First-principles data

crystal  space group  system  functional  remark  result
2H-molybdenum disulfide  -  Ag replacing Mo, μi = μi(pure element) for every species  r2SCAN+rVV10 with HSE06 band edges  not checked against measurements  formation energy (EF = Eg/2) 6.82 eV; most stable charge state with the Fermi level at midgap -1 e
cubic Y2O3  Ia-3  K on Y's site, on the 8a site with 6 O neighbours at a mean 2.28 Å, with the pure elements as reservoirs  r2SCAN with HSE06 band edges  not checked against measurements  formation energy (EF = Eg/2) 6.94 eV; most stable charge state with the Fermi level at midgap -2 e
tetragonal germanium dioxide  -  N interstitial defect, μi = μi(pure element) for every species  rev-vdW-DF2 with HSE06 band edges  a lower state may be missing; not checked against measurements  formation energy (EF = Eg/2) 6.41 eV; most stable charge state with the Fermi level at midgap 1 e
wurtzite CdSe  P63mc  interstitial Mo, with the pure elements as reservoirs  DFT-HSE06  a lower state may be missing; a hybrid suits this metal reservoir poorly; not checked against measurements  formation energy (EF = Eg/2) 2.50 eV; most stable charge state with the Fermi level at midgap 3 e; defect formation energy at the valence band maximum (q = +3) 0.12 eV; defect formation energy at the valence band maximum (q = +2) 0.95 eV; defect formation energy at the valence band maximum (q = +1) 2.36 eV
InSb (indium antimonide)  -  Ge replacing In, μi = μi(pure element) for every species  DFT-HSE06  an unsure finite-size correction; not checked against measurements  formation energy (EF = Eg/2) 0.80 eV; most stable charge state with the Fermi level at midgap 1 e; defect formation energy at the valence band maximum (q = +1) 0.62 eV
cubic BAs  F-43m  interstitial Ta, with the pure elements as reservoirs  DFT-HSE06  a lower state may be missing; a hybrid suits this metal reservoir poorly; not checked against measurements  formation energy (EF = Eg/2) 6.04 eV; most stable charge state with the Fermi level at midgap 1 e; defect formation energy at the valence band maximum (q = +2) 5.06 eV; defect formation energy at the valence band maximum (q = +1) 5.13 eV; defect formation energy at the valence band maximum (q = 0) 6.13 eV; defect formation energy at the valence band maximum (q = -1) 7.66 eV
MgAl2O4 spinel  Fd-3m  H on O's site, with the pure elements as reservoirs  r2SCAN with HSE06 band edges  not checked against measurements  formation energy (EF = Eg/2) 4.99 eV; most stable charge state with the Fermi level at midgap 1 e
rhombohedral barium titanate  -  Sr replacing Ti, μi = μi(pure element) for every species  DFT-HSE06  a hybrid suits this metal reservoir poorly; not checked against measurements  formation energy (EF = Eg/2) 4.73 eV; most stable charge state with the Fermi level at midgap -2 e; defect formation energy at the valence band maximum (q = -1) 8.34 eV; defect formation energy at the valence band maximum (q = -2) 9.02 eV
HfZrO4 (HZO)  Cmmm  N replacing O, at the 4g position coordinated by 1 Hf and 2 Zr atoms, mean bond length 2.10 Å, optimal growth conditions for incorporation, with N and O chemical potentials of -1.03 and -4.13 eV referenced to the pure elements  r2SCAN with HSE06 band edges  the host itself is unstable; the chemical potentials are unsure; not checked against measurements  formation energy (EF = Eg/2) 1.52 eV
GeSi3  P-4m2  Se replacing Ge, ordered alloy, chemical potentials referenced to the elemental phases  DFT-HSE06  not checked against measurements  formation energy (EF = Eg/2) 1.30 eV; most stable charge state with the Fermi level at midgap 1 e; defect formation energy at the valence band maximum (q = +2) 0.42 eV; defect formation energy at the valence band maximum (q = +1) 0.84 eV; defect formation energy at the valence band maximum (q = 0) 1.46 eV
cubic SrTiO3  Pm-3m  C on Sr's site, with the pure elements as reservoirs  DFT-HSE06  not checked against measurements  formation energy (EF = Eg/2) 4.93 eV; most stable charge state with the Fermi level at midgap 2 e; defect formation energy at the valence band maximum (q = +2) 1.60 eV
hexagonal lanthanum oxide  P-3m1  Er replacing La, μi = μi(pure element) for every species  rev-vdW-DF2 with HSE06 band edges  the guest's 4f shell is frozen; not checked against measurements  formation energy (EF = Eg/2) 0.09 eV; most stable charge state with the Fermi level at midgap 0.00 e
zinc blende GeSi  -  Al replacing Ge, μi = μi(pure element) for every species  DFT-HSE06  not checked against measurements  formation energy (EF = Eg/2) 0.49 eV; most stable charge state with the Fermi level at midgap -1 e; defect formation energy at the valence band maximum (q = 0) 0.92 eV; defect formation energy at the valence band maximum (q = -1) 1.04 eV
α-arsenic triselenide  -  In replacing As, Wyckoff site 4e with 3 Se neighbors at an average distance of 2.42 Å, chemical potentials set to those of the pure elements  rev-vdW-DF2 with HSE06 band edges  not checked against measurements  formation energy (EF = Eg/2) -0.24 eV; most stable charge state with the Fermi level at midgap 0.00 e
ZnTe (zinc telluride)  -  As replacing Te, μi = μi(pure element) for every species  rev-vdW-DF2 with HSE06 band edges  not checked against measurements  formation energy (EF = Eg/2) 0.37 eV; most stable charge state with the Fermi level at midgap -1 e
greenockite (cadmium sulfide)  -  Ru interstitial defect, μi = μi(pure element) for every species  r2SCAN+rVV10 with HSE06 band edges  a lower state may be missing; not checked against measurements  formation energy (EF = Eg/2) 3.04 eV; most stable charge state with the Fermi level at midgap 2 e